Computed values

r²SCAN run on am-Ga₂O₃, Ga atom (neighbours O at 1.89, 1.93, 1.96 and 2.01 Å; H at 1.66 Å; nearest metal Ga at 2.68 Å; 1.66 Å from the defect) at interstitial H (charge -1; as H on metal; nearest metals Ga at 1.7 Å, Ga at 1.9 Å, Ga at 2.8 Å, Ga at 3.2 Å and Ga at 3.3 Å) (remark: not checked against measurements; a learned potential made the glass; usually not the lowest form at this charge; without the cell's charged background, about 0.2 eV higher per unit of positive charge; with the core hole its sign may differ) finished: initial-state Ga 1s core-level binding energy shift relative to the Ga average in the defect-free film = -0.33 eV, Ga 1s binding energy shift in the initial-state approximation, relative to the same atom without the defect = -0.49 eV
optB88-vdW//rev-vdW-DF2 run on CH₃CH₂I* dissociation to CH₂CH₂I* and H* on the Mo(110) surface with 2.3 preadsorbed EtCp ligands per nm², 1.75 nm² cell (remark: the same calculation in rev-vdW-DF2 missed its lab check on clean surfaces' barriers; the path may rise further; only an estimate, as no saddle converged; a reactant or product has no intact minimum; further bonds break past the saddle) finished: reaction barrier measured from the adsorbed reactant = 0.32 eV
HSE run on 4H-carborundum, sulfur-fluorine pair (S_{C}–Fᵢ), in its lowest form at each charge (remark: not checked against measurements) finished: change in defect formation energy at -1.5% volumetric strain under hydrostatic deformation, charge state 0 = 386 meV, change in defect formation energy at +1.5% volumetric strain under hydrostatic deformation, charge state 0 = -375 meV, strain-induced shift in formation energy under -2% in-plane biaxial strain on (001), charge state q = 0 = 894 meV, strain-induced shift in formation energy under +2% in-plane biaxial strain on (001), charge state q = 0 = -925 meV, E_form(ε = -1%) − E_form(ε = 0), uniaxial σ ∥ [100], q = 0, lowest-energy orientation = 172 meV, E_form(ε = +1%) − E_form(ε = 0), uniaxial σ ∥ [100], q = 0, lowest-energy orientation = -187 meV
optB88-vdW//rev-vdW-DF2 run on C₂H₄* → CH₂CH* + H* on the Al-terminated D0₂₃ ZrAl₃(110) surface (remark: not checked against measurements) finished: reaction energy with each species adsorbed separately = 0.31 eV
r²SCAN run on Ge (Fd-3m), cleavage on the (100) plane, cut between atomic planes 1.42 Å apart finished: decohesion stress at 0.15 Å opening without atomic relaxation = 9.81 GPa, decohesion stress at 0.3 Å opening without atomic relaxation = 17.6 GPa, decohesion stress at 0.45 Å opening without atomic relaxation = 23.0 GPa, decohesion stress at 0.6 Å opening without atomic relaxation = 24.3 GPa, decohesion stress at 0.8 Å opening without atomic relaxation = 22.8 GPa, decohesion stress at 1.05 Å opening without atomic relaxation = 18.2 GPa
r2SCAN+rVV10 run on m-HfO₂(1̄11) chlorinated to 9.2 Cl per nm², ligand transfer Cl* + HI → I* + HCl, which hands I to a top Hf atom (originally bonded to 4 O and 3 Cl), 1.31 nm² cell (remark: this method missed its lab check on barriers; a lower path may exist; includes the strain of a crowded layer; the product has a lower form; the saddle may be that of another motion) finished: effective activation energy E_a,eff (largest uphill climb from any state to a later one, desorption included) = 1.95 eV
B3LYP-D4/C-PCM run on second transition state in the aqueous oxidation of the Si-H bond of SiH(SiH3)2-H (a cluster model of silicon) by HO2⁻, no further explicit waters, etchant at 1 mol/L, multistep oxidation; at this point: H-O forms, Si-H breaks and O-O breaks finished: internuclear distance of the scissile Si–H bond to the leaving group = 1.642 angstrom, magnitude of the imaginary frequency ν‡ = 702 cm⁻¹
r2SCAN on r2SCAN+rVV10 geometries run on bare silicon (111) in the adatom and rest-atom (2×2) reconstruction, surface Si atom (bonded to H and 3 Si; 1.1 Å below the adsorbate-free surface's top heavy atom) beside reacted HCl (split into Cl (on Si) and H (on Si)), coverage 0.65 per nm² (remark: the real surface's full reconstruction is left out; other products may be lower) finished: atoms-in-molecules (AIM) charge on Si in the ground state = 0.73 e, Si Bader charge (core-hole state, incl. hole charge) = -0.81 e
r2SCAN+rVV10 run on α-cristobalite SiO₂(101) with 4.9 Q3 silanols (single Si-OH) per nm², reaction O-V(NMe2)3* → O-V(NMe2)(NMeCH2)* + HNMe2 (hydrogen transfer between ligands; following O-H* + V(NMe2)4 → O-V(NMe2)3* + HNMe2; the grafted V is bonded to one O of the surface), 1.63 nm² cell (remark: not checked against measurements; the initial surface has a lower form; the reference surface isn't in its lowest form) finished: reaction energy ΔE_r to the isolated products = 1.44 eV, ΔE_rxn (adsorbed products, before desorption) = 0.48 eV
RPBE//r2SCAN+rVV10 run on (110) surface of α-PdCl₂, reaction Pd* + 2 Cl* + HI(g) → Pd vacancy + PdClI(g) + HCl(g) at a top Pd atom (originally bonded to 4 Cl), 1.55 nm² cell (remark: r2SCAN+rVV10 missed its lab check on which materials etch; another spin state is close in energy) finished: net reaction energy per atom removed = 1.76 eV
PBEsol ΔSCF on r2SCAN+rVV10 geometries run on Cu(111) (clean surface), C atom (bonded to H and 2 C; one of 5 alike) of intact adsorbed aniline, coverage 1.14 per nm² (remark: not checked against measurements) finished: core-level C 1s binding-energy shift (relative to C bonded to H and 2 C in gaseous aniline, a mean over 5 such atoms, after adding the adsorbate-free surface's work function) = -0.49 eV
r²SCAN run on SiO2 on Si0.5Ge0.5(001) strained to Si, Si dangling bond (backed by two Si and one Ge, a model of the Pb1 centre) near the interface, 1.0 Å into the Si0.5Ge0.5 from interface 1, total charge 0, reaction: Si• + H2O → Si-OH + H (remark: one path at one site in one model; the released atom ends up bonded, not free; an end point may not be fully relaxed; the products have a lower arrangement; the end differs between HSE06 and r2SCAN; not checked against measurements) finished: E_FS relative to neutral DB + H₂O(g) = 0.51 eV
LAK on r2SCAN geometries run on amorphous oxide with a metal composition of In:Ga:Zn = 3:1:2, O atom (bonded to 1 In and 2 Ga; 3.64 Å from the defect) at interstitial H (charge -1; as H on metal; nearest metals Zn at 1.6 Å, Zn at 1.8 Å, Zn at 3.0 Å, Zn at 3.6 Å and Ga at 3.7 Å) (remark: such values missed their lab check; a learned potential made the glass; usually not the lowest form at this charge; includes a lasting rearrangement of the glass) finished: ¹⁷O quadrupolar coupling constant C_Q = 5.24 MHz
rev-vdW-DF2 run on AlN(101̄0) passivated with one NH₂ group on every outermost Al and one H atom on every outermost N, band of the Al-N stretch of NH2 bonded to Al (mixed with the motion of the slab's own bonds; 5 modes per cell) at the reacting site before the step N-H* + N-Hf(NH2)3* → (N)2Hf(NH2)2* + NH3 (earlier: HfCl4 binds at N-H and loses Cl as HCl, then NH3 replaces the grafted group's Cl with NH2, releasing HCl (three times)), 0.9 nm² cell finished: average length of the bonds undergoing the stretching vibration = 1.839 angstrom
HISS run on interstitial O near the interface of Al2O3 on Ge(001), 1.5 Å into the Ge from interface 2, the lower (001) face of Ge against Al2O3, bonded to 2 Ge at charge 0, bonded to 1 Al + 2 Ge at charge -2, Fermi level at the VBM of Ge, against O2 molecules (remark: one site in one model; not converged with the cell's size; not checked against measurements) finished: ΔE_f, charge state 0 = -2.49 eV, ΔE_f, charge state -1 = -0.91 eV
HSE run on an O vacancy with added H near the interface of amorphous Al2O3 on β-Ga2O3(-201), 1.4 Å into the amorphous Al2O3 from interface 1 (remark: one site in one model; not checked against measurements) finished: H binding energy at fixed charge state q = +1 (free-atom reference, positive = bound) = 3.91 eV, binding energy (positive if bound) relative to a free H atom (Fermi level at the CBM of β-Ga2O3) = 3.22 eV